Calculated properties

## Si(100)-(2×1) surface with one NH2 and one H per dimer (all NH2 on the same side of the dimer row), etch step (*Si)2(*SiH)Si(NH2) + HCl(g) → (*Si)2(*SiH)SiCl + NH3(g) (HCl replacing NH2), A_cell = 1.18 nm²
r2SCAN+rVV10 results
remark: the saddle covers only a later part of the step
zero-point correction to the transition-state energy (relative to the separated reactants): 0.15 eV

## amorphous SiO2 (densified), reaction Si-O + NH3 → Si-NH2 + H-O of one molecule with one Si-O bond, one bond chosen as representative, 1.62 Å long, coordination 4 O at the attacked Si and 2 Si at the leaving O, angle at that O 125°
r2SCAN+rVV10 results
remark: the glass is a bond-switching model; a higher saddle may lie on the way
zero-point correction to the transition-state energy (relative to the free gas and the empty glass): 0.03 eV

## F-terminated bixbyite In2O3(111) (3.4 F nm⁻²), ligand transfer F* + GaCl3 → Cl* + GaFCl2, which hands Cl to a top In atom (originally bonded to 3 O and 3 F), 1.78 nm² slab cell
r2SCAN+rVV10 results
zero-point correction to the transition-state energy (relative to the separated reactants): 0.05 eV
zero-point correction to the reaction energy (from the separated reactants to the separated products): 0.01 eV

## amorphous phase of CaMgSi2O6, reaction Si-O + NH3 → Si-NH2 + H-O of one molecule with one Si-O bond, reaction at Si in 4-fold O coordination, cleaving a representative 1.68 Å bond to O that is linked to 2 Si and 1 Mg at 96° and 126° to the cleaved bond
r2SCAN+rVV10 results
remark: a learned potential made the glass; other bonds change too; rough, as the saddle's unstable mode wasn't resolved; includes a lasting rearrangement of the glass
zero-point correction to the transition-state energy (relative to the free gas and the empty glass): 0.03 eV

## Si0.5Ge0.5(100)-(2×1) surface, each dimer atom capped by one Cl, etch step (*Ge)2SiCl2 + Cl(g) → (*Ge)SiCl3 + *Ge• (Cl• breaking the Si-Ge back bond, from the Si side; once the site has reacted with 1 Cl2), Si site with initial d(Si–Cl) = 2.03, 2.09 Å and d(Si–Ge) = 2.37, 2.43 Å, 1.22 nm² supercell
r2SCAN+rVV10 results
remark: includes the strain of a crowded layer; one random arrangement of the alloy; the saddle covers only a later part of the step; the saddle may be that of another motion; without the halogen atom's spin-orbit coupling
zero-point correction to the transition-state energy (relative to the separated reactants): 0.00 eV

## SiOₓ glass (x = 1.5, simulated as Si44O66), reaction Si-O + NH3 → Si-NH2 + H-O of one molecule with one Si-O bond, one bond chosen as representative, 1.61 Å long, coordination 4 O at the attacked Si and 2 Si at the leaving O, angle at that O 165°
r2SCAN+rVV10 results
remark: the glass is a bond-switching model
zero-point correction to the transition-state energy (relative to the free gas and the empty glass): 0.08 eV